Calculated properties

HSE06 gives a B dopant on a Hf site (B_Hf) in baddeleyite-type HfO2 (spin state with total moment 2 μB for defect charge +1 and 1 μB for defect charge 0) (remark: it has rearranged away from the named sites; the same atoms are lower as another defect) a mass-weighted displacement ΔQ between the charge states (+1/0) of 3.35 amu^½ Å and a largest displacement of an atom between the charge states (+1/0) of 0.14 Å.
HSE06 on r2SCAN geometries gives a Zn atom (bonded to 4 O; 3.35 Å from the defect) at an O vacancy (charge 0; the missing O was bonded to 1 In and 3 Zn; nearest metals Zn at 1.6 Å, Zn at 1.7 Å, In at 2.2 Å, Zn at 2.6 Å and Zn at 3.1 Å) in amorphous In-Zn oxide (In:Zn = 1:5) (remark: such values missed their lab check; a learned potential made the glass) a quadrupole coupling C_Q of ⁶⁷Zn of 24.6 MHz.
ωB97M-V//PBE0-D3(BJ) gives the gas-phase reaction SnCl2(OH)2 → SnCl2(OH) + OH (remark: not checked against measurements) a bond dissociation enthalpy at 298 K of 357.7 kJ/mol, a Gibbs energy of reaction at 298 K and 1 bar of 311 kJ/mol, a Gibbs energy of reaction at 500 K and 1 bar of 279 kJ/mol and a Gibbs energy of reaction at 700 K and 1 bar of 247 kJ/mol.
HSE06 gives Ni3Si5Y2 [No. 72] (structure optimized with r2SCAN, axes chosen so that b > a > c) a ballistic conductance per area (across the (001) plane) of 0.368 ×10¹⁵ S/m², a ballistic conductance per area (across the (100) plane) of 0.247 ×10¹⁵ S/m², a ballistic conductance per area (across the (010) plane) of 0.315 ×10¹⁵ S/m², a ballistic conductance per area (across the (110) plane) of 0.281 ×10¹⁵ S/m², a ballistic conductance per area (across the (101) plane) of 0.337 ×10¹⁵ S/m² and a ballistic conductance per area (across the (011) plane) of 0.364 ×10¹⁵ S/m².
r2SCAN+rVV10 predicts that the band of the Ge-H stretch of GeH bonded to Ge and two Si (one mode per cell) at the reacting site after the step SnH4(g) → SnH3* + H* (at the two atoms of one dimer (bare Ge and bare Ge)) on (001) face of silicon (2×1 structure, rest of the surface covered with H) (supercell cross-section 2.4 nm²) (remark: the product may have lower forms) has a mean length of the stretching bonds of 1.539 Å and a Cartesian force constant between the bond's two atoms (along the bond) of 15.1 eV/Å².
DD-r2SCAN + one-dimensional multiphonon theory with HSE06 coupling gives interstitial F next to interstitial H in InGaZnO4 [P2/m] (with its cations ordered, net spin 1 μB at charge +1 and 0 μB at charge 0) (remark: the same atoms are lower as another defect; other routes probably dominate; such values missed their lab check badly, and real capture can be far faster) a direct multiphonon capture cross-section at 300 K (electron capture at charge +1) of 1.4e-19 cm² and a direct multiphonon capture cross-section at 300 K (hole capture at charge 0) of 2.3e-16 cm².
PBE0-D3(BJ) gives the gas-phase reaction Al(CH3CH(CH3)O)(C2H5)2 → Al(C2H5)2 + CH3CH(CH3)O (remark: not checked against measurements) a reaction enthalpy at 298 K of 461.5 kJ/mol and a reaction entropy at 298 K and 1 bar of 185 J/(mol K).
r2SCAN ΔSCF on r2SCAN+rVV10 geometries gives a surface O atom (bonded to 3 Zn, and to Hf of the adsorbate; 0.1 Å below the adsorbate-free surface's top heavy atom) beside the adsorbed product of the step Hf(NMe2)4 → Hf(NMe2)3* + NMe2* on adsorbate-free wurtzite-type ZnO(10-10) (θ = 0.75 nm⁻²) (remark: its lab check passed, but had no case like this; the product may have lower forms) a core-level O 1s binding energy (from the vacuum level of the adsorbate-free surface, calibrated to one measured line) of 535.36 eV, a core-level O 1s binding-energy shift (relative to the substrate's own line) of -0.10 eV, an initial-state part of the O 1s shift (relative to the substrate's own line) of -0.19 eV and a final-state (screening) part of the O 1s shift (relative to the substrate's own line) of 0.09 eV.
LC-ωPBE-D3(BJ)/SMD//B3LYP-D4 gives the aqueous cleavage of the Ga-N bond of Ga(OH)2(H2O)-NHGa(OH)2(H2O) (a cluster model of GaN) by NH2OH (by its O) (3 further explicit waters, etchant at 1 mol/L, a path on which the metal first binds the new group) (remark: this method missed its lab check; the metal has fewer neighbors than in many solids, so may react far more easily than its film; the metal may hold too few waters; ωB97M-V's barriers on metals are below measured ones; forms with a further bridge, which can be much lower, were left out) a Gibbs energy barrier at 25 °C (largest rise from the reactants or any minimum reached first) of 67.1 kJ/mol and a log10 of the Eyring rate per bond in s⁻¹ (25 °C, 1 mol/L of etchant) of 1.0.
rev-vdW-DF2 predicts that substitutional Ru at the Al site 2.1 Å below the Al/Co-terminated CoAl(110) surface (remark: this method missed its lab check on pure metals; magnetic, but relaxed without spin; reference state: magnetic, but relaxed without spin) has a segregation energy (from the like site 4.1 Å deep, negative if this site is favored) of -0.43 eV.
r²SCAN gives an O atom (bonded to 3 In and 1 Ga; 3.76 Å from the defect) at an O vacancy (charge 0; the missing O was bonded to 4 In; nearest metals In at 1.9 Å, In at 2.1 Å, In at 2.3 Å, In at 3.0 Å and Ga at 3.2 Å) in amorphous InGaO_x (In/Ga = 3/1) (remark: not checked against measurements; a learned potential made the glass; it may ionize in a larger cell; with the core hole its sign may differ) an initial-state O 1s binding-energy shift (relative to its element's mean in the defect-free film) of 0.21 eV and an initial-state O 1s binding-energy shift (relative to the same atom without the defect) of 0.09 eV.
r²SCAN predicts that N on O's site in amorphous In-Ga oxide (In:Ga = 1:1) (at an O site originally bonded to Ga at 1.84 Å, Ga at 1.85 Å, In at 2.18 Å, Fermi level at the conduction band minimum, against ½N2 and ½O2) (remark: a learned potential made the glass; not checked against measurements, and a related check on crystals missed; a single hole may be bound too weakly; one site in one model) has a formation energy (charge 0) of 4.61 eV.
scalar-relativistic ωB97M-V predicts that the boron–gold neutral-atom pair in isolation (most stable electronic state found, E = 0 for the dissociated atoms) (remark: not checked against measurements) has an interaction energy (1.1 Å apart) of 24.27 eV, an interaction energy (1.2 Å apart) of 13.33 eV, an interaction energy (1.3 Å apart) of 6.516 eV, an interaction energy (1.4 Å apart) of 2.271 eV, an interaction energy (1.5 Å apart) of -0.339 eV and an interaction energy (1.6 Å apart) of -1.891 eV.
r²SCAN gives a P dopant on a Si site (P_Si) in NiSi2 [No. 225] (remark: not checked against measurements) an isotropic principal value of the elastic dipole (positive if it expands the crystal) of 1.8 eV.
PBEsol on HSE06 geometries predicts that a C dangling bond (backed by three Si) (charge -1; 1.2 Å into the 4H-SiC from the interface; nearest its centre are C at 0.0 Å, Si at 1.8 Å and Si at 1.8 Å) in a stack of SiO2 layer on the 4H-SiC(1-100) surface (remark: atoms' shifts narrowly missed their lab check; one small model of the interface) has an initial-state C 1s binding-energy shift caused by the defect (one atom 0.0 Å from the defect's centre) of -1.75 eV, an initial-state Si 2p binding-energy shift caused by the defect (mean over 3 atoms 1.8 Å from the defect's centre) of -0.87 eV, an initial-state C 1s binding-energy shift caused by the defect (mean over 4 atoms 3.0 Å from the defect's centre) of -0.59 eV, an initial-state C 1s binding-energy shift caused by the defect (mean over 5 atoms 3.1 Å from the defect's centre) of -0.55 eV, an initial-state Si 2p binding-energy shift caused by the defect (one atom 3.2 Å from the defect's centre) of -0.48 eV and an initial-state O 1s binding-energy shift caused by the defect (one atom 3.3 Å from the defect's centre) of -0.65 eV.
LDA predicts that the P21/c monoclinic phase of ZrO2 with Y dopants on 9.38% of cation sites and V co-dopants on 9.38% (σ = 0, single SQS configuration, Zr26Y3V3O64) (remark: not checked against measurements) has a mean optical permittivity of 5.60.
HSE06 on r2SCAN geometries predicts that a hydroxyl's O at an O vacancy holding two H (charge +2) in non-crystalline In–Ga–Zn oxide with [In]:[Ga]:[Zn] = 10:1:1 (remark: such values missed their lab check; a learned potential made the glass) has a size of the quadrupole coupling C_Q of ¹⁷O (mean over 4 sites) of 5.19 MHz, a size of the quadrupole coupling C_Q of ¹⁷O (lowest of 4 sites) of 2.42 MHz, a size of the quadrupole coupling C_Q of ¹⁷O (highest of 4 sites) of 6.87 MHz and a scatter (1σ) of the size of the quadrupole coupling C_Q of ¹⁷O (over 4 sites) of 2.00 MHz.
CCSD(T)//ωB97X-D3(BJ) predicts that the gas-phase dissociative ionization e⁻ + AsH2I → AsH2 + I⁺ + 2 e⁻ (remark: not checked against measurements) has a thermochemical threshold energy at 0 K of 12.22 eV.
r2SCAN on r2SCAN+rVV10 geometries predicts that a C atom (bonded to 3 F and C; C-F 1.34 to 1.35 Å, C-C 1.51 Å) of intact adsorbed hexafluoroacetylacetone (enol) on clean W(110) (θ = 0.88 nm⁻²) has a Bader charge of C (ground state) of 1.81 e, a Bader charge of C (with the core hole, counting its charge) of 0.82 e and an adsorbate's gain of Bader electrons with the core hole (which overstates the charge transfer) of 0.62.
PBE0-D3(BJ) gives gaseous Se(SiH3)2 a Se-Si distance (centre to ligand) of 2.276 Å, an intrinsic atomic orbital charge on the central Se of -0.35 e and a Bader charge on the central Se of -1.24 e.
r²SCAN predicts that an O atom (bonded to 1 In, 1 Ga and 2 Zn; 2.26 Å from the defect) at an O vacancy (charge 0; the missing O was bonded to 1 Ga and 3 Zn; nearest metals Zn at 2.1 Å, Zn at 2.1 Å, Zn at 2.5 Å, Ga at 2.6 Å and Ga at 3.1 Å) in non-crystalline In–Ga–Zn oxide with [In]:[Ga]:[Zn] = 1:3:6 (remark: such values missed their lab check; a learned potential made the glass; the sign means little, as η is near 1) has a quadrupole coupling C_Q of ¹⁷O of -0.53 MHz and a field-gradient asymmetry η of 0.99.
DD-PBE0 on HSE06 geometries predicts that interstitial N (N_i) in BN [No. 216] (charge +1, spin 1, about D2d symmetry, nucleus: N with 1 N at 1.24 Å and 2 B at 1.49 Å, part of the defect and with the most spin, mean of 2 alike) has an isotropic ¹⁴N hyperfine coupling a of 12.3 MHz, an axial ¹⁴N hyperfine coupling b (A∥ = a + 2b) of 18.6 MHz, a quadrupole coupling eQVzz/h of ¹⁴N of -1.51 MHz and a net spin on the atom (in its Voronoi cell) of 0.733 electrons.
r²SCAN predicts that polar orthorhombic (Pca21) HfO2 with Al on 6.25% of the cation sites, compensating vacancies on 1.56% of the O sites and uncompensated vacancies on 1.56% of the O sites (stress-free, one quasi-random Hf30Al2O62 cell, uniform polarization reversal with oxygen crossing the cation planes, through Pbcm) (remark: not checked against measurements) has a switching barrier of 171.8 meV per formula unit, an energy of the reversed state relative to the start, with the dopants left in place of 34.3 meV per formula unit and a spontaneous polarization (half the charge switched along c) of 72.9 μC/cm².
ωB97M-V//ωB97X-D3(BJ) gives dissociative ionization of gas-phase MoSCl3 by electron impact to give MoCl3⁺ + S + 2e⁻ (remark: not checked against measurements) a thermochemical threshold energy at 0 K of 12.87 eV.